DFT results

Within r²SCAN+rVV10, Sr4GeS5 in No. 79 is found to have a quadrupole coupling size (Ge) of 71.1 MHz and a highest NQR line (Ge) of 11.9 MHz.